LAK + Landauer transport predicts that the Σ49 (853)[-111] symmetric tilt grain boundary in fcc Cu (remark: the same calculation in r2SCAN missed its lab check) has a RA of 0.170 fΩ m², a 1 − T̄ (T̄ = mean electron transmission probability) of 16.2 % and a Landauer conductance per unit area of 0.9518 ×10¹⁵ S/m².
r2SCAN + Landauer transport gives the bcc Mo(110) / 7 atomic planes of Ta-terminated rock-salt TaN(111) / fcc Cu(111) junction (listed from the bottom up, matched at 10:9:12 surface cells, strained by up to 3.8%, each crystal's close-packed rows turned from the last one's by 0° then 29°) (remark: this method missed its lab check on sharp joins of pure metals; an idealized interface; a lower structure may exist) a RA of 2.95 fΩ m², a mean electron reflectivity seen from the lower Mo of 77.4 %, an average electron reflection coefficient, incident from the top Cu of 76.5 % and a Landauer conductance per unit area of 0.2606 ×10¹⁵ S/m².
LAK + Landauer transport predicts that the Σ51 (551)[1-10] symmetric tilt grain boundary in fcc Rh (remark: the same calculation in r2SCAN missed its lab check) has a RA of 0.400 fΩ m², a 1 − T̄ (T̄ = mean electron transmission probability) of 48.2 % and a Landauer conductance per unit area of 1.207 ×10¹⁵ S/m².
PBEsol + Landauer transport predicts that the Σ37 (750)[001] symmetric tilt grain boundary in bcc Nb (remark: the same calculation in r2SCAN missed its lab check) has a RA of 0.474 fΩ m², a 1 − T̄ (T̄ = mean electron transmission probability) of 47.4 % and a Landauer conductance per unit area of 1.000 ×10¹⁵ S/m².
PBEsol + spin-orbit coupling + Landauer transport predicts that the bcc W(110) / one sheet of h-BN / bcc W(110) junction (listed from the bottom up, matched at 7:9:7 surface cells, strained by up to 1.6%, each crystal's close-packed rows turned from the last one's by 6° then 6°, taking the sheet's zigzag rows) (remark: the same calculation in r2SCAN missed its lab check on sharp joins of pure metals; an idealized interface; a layer is distorted or partly rebuilt) has a RA of 6.80 fΩ m², a 1 − T̄ (T̄ = mean electron transmission probability) of 84.1 % and a Landauer conductance per unit area of 0.1236 ×10¹⁵ S/m².
PBEsol + Landauer transport predicts that the (30-34) twin boundary in WC-type WC (remark: the same calculation in r2SCAN missed its lab check on pure metals' clean boundaries; a lower structure may exist) has a RA of 5.90 fΩ m², a 1 − T̄ (T̄ = mean electron transmission probability) of 63.7 % and a Landauer conductance per unit area of 0.1081 ×10¹⁵ S/m².
r2SCAN + Landauer transport gives the asymmetric (1 0 1)/(1 -1 0) GB (θ = 80°) in NiSi with the MnP structure (remark: this method missed its lab check on pure metals' clean boundaries; may not be converged) a RA of 2.11 fΩ m², an average electron reflection coefficient, incident from the (1 0 1) grain of 57.3 %, an average electron reflection coefficient, incident from the (1 -1 0) grain of 55.5 % and a Landauer conductance per unit area of 0.2666 ×10¹⁵ S/m².
r2SCAN + Landauer transport predicts that the (41-51) twin-matrix interface in HCP ruthenium (remark: this method missed its lab check) has a RA of 0.759 fΩ m², a 1 − T̄ (T̄ = mean electron transmission probability) of 52.6 % and a Landauer conductance per unit area of 0.6931 ×10¹⁵ S/m².